DFT results

| Compound | Method | Remark | Result |
|---|---|---|---|
| rhombohedral Al2O3 (11-23)/rhombohedral RbDyO2 (10-14) heterojunction | r²SCAN+rVV10 with HSE06 band edges | 4f levels left out | band offset VBM(Al2O3) − VBM(RbDyO2) -0.542 eV; band offset CBM(Al2O3) − CBM(RbDyO2) 2.62 eV |
| Fm-3m NaF(100) on 4H SiC(10-10) | r²SCAN+rVV10 with HSE06 band edges | - | band offset VBM(NaF) − VBM(SiC) -4.11 eV; band offset CBM(NaF) − CBM(SiC) 1.58 eV |
| trigonal MgI2 (0001)/hexagonal MoS2 (0001) heterojunction | r²SCAN+rVV10 with HSE06 band edges | - | band offset VBM(MgI2) − VBM(MoS2) -1.05 eV; band offset CBM(MgI2) − CBM(MoS2) 1.64 eV |
| cubic SrF2 (110)/trigonal SiO2 (01-11) heterojunction | r²SCAN+rVV10 with HSE06 band edges | - | band offset VBM(SrF2) − VBM(SiO2) 0.839 eV; band offset CBM(SrF2) − CBM(SiO2) 2.05 eV |